First-principles data

| formula | space group | system | measured | method | remark | result |
|---|---|---|---|---|---|---|
| RuRh | P2/m | - | - | r²SCAN | - | density of states at the Fermi level 1.049 states/eV per atom |
| delta-WN | P6̄m2 | - | - | r²SCAN | - | density of states at the Fermi level 0.506 states/eV per atom; Fermi velocity averaged over the Fermi surface 7.182 10⁵ m/s |
| Bi2TiAlO6 | P4/mmm | - | - | PBE+U | - | density of states at the Fermi level 0.318 states/eV per atom |
| TaTiSi2 | R-3m | - | - | PBEsol | - | density of states at the Fermi level 0.649 states/eV per atom; Fermi velocity averaged over the Fermi surface 4.705 10⁵ m/s |
| tetragonal WSi₂ | I4/mmm | - | - | PBE | - | density of states at the Fermi level 0.074 states/eV per atom; energy difference ΔE with respect to the P6422 phase -68.43 meV/atom |
| bcc Fe | Im-3m | - | ordered moment 2.18 μB (for Fe, net of 3d and 4s parts, neutron diffraction) | PBEsol | - | density of states at the Fermi level 0.949 states/eV per atom; Fermi velocity averaged over the Fermi surface 4.166 10⁵ m/s; spin polarization near E_F 48.09 %; maximum atom-resolved spin moment 2.158 μB |
| Bi₂SbS₃ | P3̄m1 | at 1 GPa | - | PBE | doubtful | density of states at the Fermi level 0.579 states/eV per atom |
| CuBiH₄ | Cmmm | - | - | rSCAN | - | density of states at the Fermi level 0.192 states/eV per atom |
| Ga₃SbN₄ | P3m1 | on the lattice of Ga3AlN4 | - | PBEsol | - | density of states at the Fermi level 0.215 states/eV per atom |
| rock-salt TiN | Fm-3m | +1% uniaxial strain along [001] | - | PBE | - | density of states at the Fermi level 0.415 states/eV per atom; Fermi velocity averaged over the Fermi surface 7.220 10⁵ m/s |
| CrMn₃Te₄ | C2/m | - | - | PBE | - | density of states at the Fermi level 0.464 states/eV per atom; spin polarization near E_F -68.23 %; maximum atom-resolved spin moment 3.943 μB |
| fcc Pt | - | +2.4% biaxial strain in the (111) plane | - | PBE+SOC | - | density of states at the Fermi level 1.509 states/eV per atom; Fermi velocity averaged over the Fermi surface 4.038 10⁵ m/s |
| ScNbC₂ | R3̄m | +0.5% biaxial strain in the (0001) plane | - | vdW-DF-C09 | - | density of states at the Fermi level 0.160 states/eV per atom; Fermi velocity averaged over the Fermi surface 5.322 10⁵ m/s |
| Y2MnAlO6 | P4/mmm | - | - | LDA | doubtful | density of states at the Fermi level 0.226 states/eV per atom; maximum atom-resolved spin moment 1.897 μB |
| TlAuNP | R3m | at 3 GPa | - | PBE | - | density of states at the Fermi level 0.629 states/eV per atom; Fermi velocity averaged over the Fermi surface 5.258 10⁵ m/s |
| Zn₂AsI | P6̄m2 | - | - | r2SCAN+SOC | - | density of states at the Fermi level 0.174 states/eV per atom; Fermi velocity averaged over the Fermi surface 5.727 10⁵ m/s |
| PbSiAs₂ | R3m | - | - | PBE+D3(BJ) | - | density of states at the Fermi level 0.149 states/eV per atom; Fermi velocity averaged over the Fermi surface 4.476 10⁵ m/s |
| L11 NiCu | R3̄m | - | - | rev-vdW-DF2 | - | density of states at the Fermi level 0.763 states/eV per atom; Fermi velocity averaged over the Fermi surface 3.943 10⁵ m/s |
| CoPd₂Si₆ | Immm | - | - | PBEsol | - | density of states at the Fermi level 0.186 states/eV per atom |
| A15 Mo₃Ge | - | - | - | r²SCAN | - | density of states at the Fermi level 0.399 states/eV per atom |
| Pd₂HgAg | C2/m | +2% biaxial strain in the (010) plane | - | r²SCAN | - | density of states at the Fermi level 0.424 states/eV per atom; Fermi velocity averaged over the Fermi surface 6.896 10⁵ m/s; E_strain 7.548 meV/atom; mean biaxial stress (tension positive) 3.578 GPa |
| 3R-NbS₂ | R3m | - | - | optB88-vdW | - | density of states at the Fermi level 0.990 states/eV per atom; Fermi velocity averaged over the Fermi surface 2.318 10⁵ m/s |
| Cu₂CdSnO₄ | P3̄m1 | at 20 GPa | - | PBEsol | - | density of states at the Fermi level 0.392 states/eV per atom; spin polarization near E_F -24.60 %; maximum atom-resolved spin moment 0.133 μB |
| Cr3Si-type Mo₃Al | - | - | - | PBEsol | - | density of states at the Fermi level 0.434 states/eV per atom |